gaseous ReI
functional: ωB97M(2)//PBE0-D3(BJ)
remark: a ground state's spin is unsure
energy of the quintet relative to the septet: 20.9 kJ/mol